First-principles data

r2SCAN+rVV10 predicts that LiInGeS₄ in I4̄ has a ΔE_f of -0.81 eV atom⁻¹.